First-principles data

CsPdH2 (Cmcm) | r2SCAN | electronic DOS at the Fermi energy: 0.13 per eV per atom
IrPt5 (C2/m) | r2SCAN | electronic DOS at the Fermi energy: 1.53 per eV per atom
Ca₈MgAu₂ (C2/m, no. 12) | r2SCAN | electronic DOS at the Fermi energy: 0.70 per eV per atom
La₃Ni₃Al₂ (Pnma, no. 62) | r2SCAN | electronic DOS at the Fermi energy: 0.73 per eV per atom
Co₂Ir (Pnma, no. 62) | r2SCAN | electronic DOS at the Fermi energy: 0.88 per eV per atom
SrLa₂Ir (R3m, no. 160) | r2SCAN | electronic DOS at the Fermi energy: 0.76 per eV per atom
Sc2Cr2C3 (C2/m) | r2SCAN | electronic DOS at the Fermi energy: 0.38 per eV per atom
Ag₄SbSe₄ (C2/m, no. 12) | r²SCAN+rVV10 | electronic DOS at the Fermi energy: 0.31 per eV per atom
MnNi₄Al (C2/m, no. 12) | r2SCAN | electronic DOS at the Fermi energy: 0.58 per eV per atom
Ta₄AuAlC₂ (P6̄m2, no. 187) | r2SCAN | electronic DOS at the Fermi energy: 0.33 per eV per atom
MgRhCuAg (F4̄3m, no. 216) | r2SCAN | electronic DOS at the Fermi energy: 0.23 per eV per atom
SbTe2 (P-3m1) | r²SCAN+rVV10 | electronic DOS at the Fermi energy: 0.68 per eV per atom
Pd3Sn (Pmmn) | r2SCAN | electronic DOS at the Fermi energy: 0.36 per eV per atom
SnVF₂ (C2/m, no. 12) | r²SCAN+U+rVV10 | electronic DOS at the Fermi energy: 0.17 per eV per atom
Ni2Ir (I4/mmm) | r2SCAN | electronic DOS at the Fermi energy: 1.01 per eV per atom
Na₂Cr₂VTe₆ (C2/m, no. 12) | r²SCAN+rVV10 | electronic DOS at the Fermi energy: 0.27 per eV per atom
Ce₃Nd₄PmN₈ (R3̄m, no. 166) | r2SCAN | electronic DOS at the Fermi energy: 0.49 per eV per atom
Fe₃NiAl₄ (P2/m, no. 10) | r2SCAN | electronic DOS at the Fermi energy: 0.39 per eV per atom
PrRhGe (Pnma, no. 62) | r2SCAN | electronic DOS at the Fermi energy: 0.68 per eV per atom
WNi₄Ru (Cmmm, no. 65) | r2SCAN | electronic DOS at the Fermi energy: 0.92 per eV per atom
Sc₃Al (P6₃/mmc, no. 194) | r2SCAN | electronic DOS at the Fermi energy: 0.88 per eV per atom
LaHgGe (C2/m, no. 12) | r2SCAN | electronic DOS at the Fermi energy: 0.47 per eV per atom
YCuGe₂ (P2₁/m, no. 11) | r2SCAN | electronic DOS at the Fermi energy: 0.13 per eV per atom
BaSrPd₂In₂ (P3̄m1, no. 164) | r2SCAN | electronic DOS at the Fermi energy: 0.60 per eV per atom